DFT results

Within vdW-DF-cx, BaGeP₂Se₈ (C2/m) is found to have an E_f of -0.39 eV atom⁻¹.